First-principles data

HSE06 gives the (110) surface of Ra2LaOsO6 [Fm-3m] (12.2 Å film) (remark: not the ground state) a calculated bandgap energy of 1.1 eV.
r²SCAN predicts that a neutral Ag vacancy (site 3 of 4) in Ag9Al2Sn [P4/mmm] (24-atom cell) has a density of states N(E) averaged over approximately EF ± 0.4 eV of 0.311 states/eV per atom.
HSE06 gives a neutral Ca monovacancy (site 2 of 2) in BaCa4Te5 [No. 12] (cell size N_atoms = 30) a calculated maximum gap around the Fermi energy of 2.050 eV, a total spin magnetic moment of the cell of 2 μ_B and a maximum atom-resolved spin moment of 0.185 μ_B.
LDA predicts that the (111) surface of L12 PtNi3 [Pm-3m] (6.2 Å film) has a density of states N(E) averaged over approximately EF ± 0.2 eV of 1.883 states/eV per atom, a near-EF spin polarization of -63.43 %, a maximum atom-resolved spin moment of 0.775 μ_B, a magneto-crystalline anisotropy energy per atom (positive values indicate an easy axis) of 0.395 meV/atom, a magnetocrystalline anisotropy energy per unit film area (positive for an easy axis) of 3.453 mJ/m² and a local orbital moment on the most magnetic species of 0.025 μ_B.
r²SCAN gives the Zr6CO2(10-10) surface [No. 162] (4.9 Å thin film) a surface energy γ of 1.7 J/m^2.
r²SCAN gives a neutral Ba monovacancy (site 1 of 2) in Ba3CoTa2O9 [No. 164] (30-atom cell, chemical potentials of the pure elements) a ΔEf of 7.5 eV.
revTPSS predicts that Ni5AlSeS [No. 63] (remark: doubtful: it includes the strain energy of another functional's geometry) has a mixing energy relative to Ni5AlSe2 and Ni5AlS2 in the I4/mmm structure of -0.901 meV/atom.
MS-PBEl gives Sn2Pb3Se5S [No. 12] (remark: doubtful: it includes the strain energy of another functional's geometry) a mixing energy relative to Sn5Se5S and Pb5Se5S in the C2/m structure of -38.74 meV/atom.
HSE06 gives neutral interstitial B in Nb3SiN [No. 63] (cell size N_atoms = 30) a density of states N(E) averaged over approximately EF ± 0.4 eV of 0.364 states/eV per atom.
HISS gives AuIn2 [Fm-3m] a density of states N(E) averaged over approximately EF ± 0.4 eV of 0.260 states/eV per atom.
PET-MAD-S 1.6 (machine-learned potential) predicts that Zr2MoRh [Fm-3m] has a formation energy per atom of -0.5 eV atom⁻¹.
PBEsol gives the Cd2Hg2ZnSe5(100) surface [No. 119] (6.4 Å thin film) a calculated direct gap Eg,dir of 0.841 eV.
PBEsol gives La5InSc2O12 [No. 1] an electron effective mass m* of 0.62 mₑ.
SG4 gives substitutional Ca on the Pd site in TaPd [No. 129] (sublattice concentration 1/16) an energy of substitution of 3.3 eV.
WC gives Ru substituting for Co (site 2 of 4) in Rh3Co7 [P-6m2] (14.3% Ru) a density of states N(E) averaged over approximately EF ± 0.4 eV of 1.237 states/eV per atom, a near-EF spin polarization of -10.78 %, a total spin magnetic moment of the cell of 11.19 μ_B and a maximum atom-resolved spin moment of 1.837 μ_B.
PBEsol gives the MnNiCu2(100) surface [No. 139] (7.0 Å thin film) a surface energy γ of 2.2 J/m^2.
HSE06 predicts that BaPb2Zr3O9 [C2] has a Pb–neighbour distance averaged over the 5 closest atoms of 2.600 angstrom and a Ba–neighbour distance averaged over the 5 closest atoms of 2.857 angstrom.
HSE06 predicts that a neutral In vacancy (next to 2 As and 2 P) in In5P2AsSb2 [Cm] (30-atom cell) has a calculated maximum gap around the Fermi energy of 0.427 eV and a calculated highest occupied to lowest unoccupied eigenvalue gap of 0.000 eV.
HSE06 predicts that the AuIn8(100) surface [No. 139] (14.7 Å thin film) has a calculated bandgap energy of 0.0 eV.
HSE06 gives substitutional Se on the S site in Ag2HgGeSTe3 [No. 8] (sublattice concentration 1/4) a calculated maximum gap around the Fermi energy of 0.643 eV and a calculated highest occupied to lowest unoccupied eigenvalue gap of 0.643 eV.
r²SCAN predicts that VAu3 [No. 129] has a lattice parameter a of 3.124 angstrom, a c lattice constant of 13.57 angstrom, a crystallographic density Dx of 16.09 g/cm³, a mean nearest-neighbour distance of 2.743 angstrom and a minimum distance between any two atoms of 2.517 angstrom.
optPBE-vdW gives the CaMnF6(100) surface [No. 12] (7.8 Å thin film) a maximum atom-resolved spin moment of 2.645 μ_B.
HSEsol gives SnCd3S4 [No. 121] a calculated bandgap energy of 1.9 eV.
MACE-MPA-0 (machine-learned potential) gives RhCo3 [No. 194] a formation energy per atom of 0.0 eV atom⁻¹.
r²SCAN predicts that substitutional Gd on the Ti site in cubic SrTiO3 (sublattice concentration 1/8) has a total spin magnetic moment of the cell of 6 μ_B and a maximum atom-resolved spin moment of 6.531 μ_B.
HISS gives the Sc2InS(11-20) surface [No. 166] (5.3 Å thin film) an electron work function of 3.2 eV.
vdW-DF-cx predicts that Na substituting for Ba in BaSbSe2F [P21/c] (1 in 8) (remark: doubtful: it includes the strain energy of another functional's geometry) has an energy of substitution of 4.3 eV.
r²SCAN predicts that LaCo2Zn5 [No. 71] has a volume per atom of 16 A^3/atom.
HSE06 gives Mg8Au2Cu4AlGa [No. 10] a volume per atom of 17 A^3/atom.
r²SCAN gives Y3Rh2 [R-3] a lattice parameter a of 8.592 angstrom and a c lattice constant of 16.43 angstrom.
r²SCAN predicts that O substituting for N (next to 6 Ti) in Ti2V2AlN3 [P63/mmc] (16.7% O) has a density of states N(E) averaged over approximately EF ± 0.4 eV of 0.516 states/eV per atom.
HSEsol gives the Ni2SeTe2(001) surface [No. 2] (9.9 Å thin film) a calculated bandgap energy of 0.0 eV.